Calculated properties

Q: What does WC give for Cd2SSe (Cm)?
A: The energy relative to the Cm ordering with 44% unlike pairs is 1.337 meV/atom.

Q: What does DFT-LDA give for MoPb2 (P6222)?
A: The G_Hill is 48.54 GPa, the Young's modulus (Voigt–Reuss–Hill average) is 127.4 GPa, the elastic constant C11 is 159.2 GPa, the elastic constant C12 is 70.90 GPa, the elastic constant C13 is 86.47 GPa and the elastic constant C33 is 233.5 GPa.

Q: What does WC give for MnVO4 (P21/c) (+2.4% biaxial strain in the (010) plane, other dimensions held)?
A: The magnetic moment per atom is 0.67 μ_B/atom.

Task: estimate the PBE+D3 result for ordered InP₀.₅As₀.₂₅Sb₀.₂₅ (R3m, No. 160).
Answer: average volume per atom 29.2 Å³ per atom

Q: What does SevenNet-0 (machine-learned potential) give for InTi (P4/mmm, No. 123) (+1.5% uniaxial strain along [100])?
A: The average volume per atom is 19.2 Å³ per atom.

Q: What does PET-OMat-S+D3(BJ) (machine-learned potential) give for AlIn₂SbAs₂ (P3m1, No. 156) (+1.6% biaxial strain in the (0001) plane)?
A: The min. optical phonon freq. at Γ (imag. as negative) is 29.83 cm⁻¹.

Task: estimate the r2SCAN+rVV10 result for ordered W₀.₅Mo₀.₅SSe (Cm, No. 8) (+1.5% biaxial strain in the (100) plane, other dimensions held) (remark: doubtful).
Answer: electron band mass 0.60 m_0

Q: What does r2SCAN meta-GGA give for HfSi₃C₂Ge₂ (Cmm2, No. 35)?
A: The ρ is 5.594 g/cm3, the average nearest-neighbor distance is 2.056 Å, the lattice parameter a is 6.196 Å, the unit-cell edge length b is 7.462 Å, the lattice parameter c is 5.548 Å and the average of the 4 shortest interatomic distances from the Hf site is 2.416 Å.

Q: What does r2SCAN+D4 give for cubic gallium(III) antimonide?
A: The polycrystalline Poisson's ratio ν (Hill average) is 0.254, the Vickers hardness (empirical model) is 4.808 GPa, the v_L (polycrystal) is 4.160 km s⁻¹, the S-wave velocity of the polycrystalline material is 2.389 km s⁻¹ and the Debye temperature Θ_D from the average sound velocity is 258.6 K.
Experiment gives it a Poisson's ratio of 0.31 (zincblende), a microindentation hardness of 4.48 GPa, a longitudinal speed of sound of 4.26 km/s (298 K), a transverse speed of sound of 2.52 km/s and a Debye temperature of 270 K (zincblende, 80 K, calorimetric, specific heat).

Q: What does MACE-MPA-0 (machine-learned potential) give for ordered Hf₀.₅Ti₀.₅Si (P2₁/m, No. 11) (-2.4% uniaxial strain along [001])?
A: The average volume per atom is 15.9 Å³ per atom.

Q: What does r2SCAN meta-GGA give for ordered Ru₂Ge₀.₅Si₀.₅ (P-6m2, No. 187)?
A: The near-Fermi-level density of states (DOS, window half-width ≈ 0.2 eV) is 0.865 states/eV per atom, the spin polarisation near the Fermi level is -48.21 % and the max. atomic spin moment m_s is 1.086 μB.

Q: What does PBE+D3(BJ) give for PtSnS₄ (P2/m, No. 10)?
A: The min. optical phonon freq. at Γ (imag. as negative) is 100.7 cm⁻¹.

Q: What does DFT (PBEsol) give for CuNa₃O₂ (Ibam, No. 72) (-2.4% biaxial strain in the (001) plane)?
A: The calculated E_g (direct) is 1.593 eV.

Q: What does rev-vdW-DF2 give for ScTlSe₂ (R-3m, No. 166)?
A: The m_h* (harmonic average over directions) is 0.234 m_0.

Q: What does rev-vdW-DF2 give for GeSn3O4 (P4mm) (on the lattice of CdSn3O4)?
A: The average nearest-neighbor distance is 2.230 Å and the average of the 4 shortest interatomic distances from the Ge site is 2.168 Å.

Q: What does DFT-LDA give for a sheet of TiSe2?
A: The near-Fermi-level density of states (DOS, window half-width ≈ 0.2 eV) is 0.292 states/eV per atom and the mean in-plane stiffness (2D Young's modulus) is 64.31 N/m.

Q: What does PBE+U give for Tl2MnO3 (Pnma)?
A: The magnetic moment per atom is 0.50 μ_B/atom.

Q: What does DFT (PBEsol) give for Pt₂Si (diplatinum silicide) (I4/mmm, No. 139) (+1.2% biaxial strain in the (110) plane)?
A: The min. optical phonon freq. at Γ (imag. as negative) is 127.5 cm⁻¹.

Task: estimate the PET-OMAD-S+D3(BJ) (machine-learned potential) result for ordered Ge₀.₅Si₀.₅O₂ (Cmmm, No. 65) (-1.2% uniaxial strain along [001]).
Answer: average volume per atom 8.5 Å³ per atom

Q: What does r2SCAN meta-GGA give for Zr₂SnBaO₆ (I-42m, No. 121)?
A: The calculated band gap is 3.04 eV.

Q: What does DFT (PBEsol) give for La4FeCuO8 (Cmmm) (+0.8% biaxial strain in the (010) plane) (remark: doubtful)?
A: The near-Fermi-level density of states (DOS, window half-width ≈ 0.4 eV) is 0.100 states/eV per atom and the spin polarisation near the Fermi level is -16.42 %.

Task: estimate the r2SCAN meta-GGA result for ordered AlAs₀.₅Sb₀.₅ (R3m, No. 160) (remark: doubtful).
Answer: electron band mass 0.14 m_0

Q: What does MACE-MPA-0 (machine-learned potential) give for ordered NiSi₀.₂₅Ge₀.₇₅ (Cm, No. 8) (remark: without LO-TO splitting)?
A: The highest optical phonon frequency at Γ is 342 cm⁻¹.

Task: estimate the revTPSS result for cubic strontium titanium oxide.
Answer: min. optical phonon freq. at Γ (imag. as negative) 117.5 cm⁻¹

Task: estimate the DFT (PBEsol) result for MoPd2NiGe2 (P-4m2).
Answer: near-Fermi-level density of states (DOS, window half-width ≈ 0.2 eV) 1.012 states/eV per atom

Task: estimate the DFT (PBEsol) result for Sn₂ZrS₆ (C2/m, No. 12).
Answer: calculated band gap 0.49 eV

Task: estimate the MACE-MPA-0 (machine-learned potential) result for InSc₂YN₄ (R-3m, No. 166).
Answer: B_0 175 GPa

Task: estimate the DFT (PBEsol) result for BiScO₃ (R32, No. 155).
Answer: calculated band gap 2.14 eV

Q: What does MS2 give for Al3P2As (P3m1)?
A: The E_f is -0.71 eV atom⁻¹.

Q: What does HSE06@PBE give for AlInO₃ (R3c, No. 161)?
A: The calculated E_g (direct) is 3.800 eV.

Q: What does r2SCAN meta-GGA give for a two-dimensional structure of MoO₃ (molybdic oxide) (+1% biaxial strain in its plane) (remark: doubtful)?
A: The average nearest-neighbor distance is 1.760 Å.

Task: estimate the PBE0@PBE result for In2SeS (P-6m2) (-0.75% biaxial strain in the (0001) plane).
Answer: calculated E_g (direct) 1.997 eV